Calculated properties

We ran MACE-MPA-0 (machine-learned potential) on Ce2SrPbO6 (R3) (-3% biaxial strain in the (11-20) plane, other dimensions held) and found that its energy relative to the unstrained cell is 20.44 meV/atom and its mean in-plane stress, positive in tension is -7.048 GPa.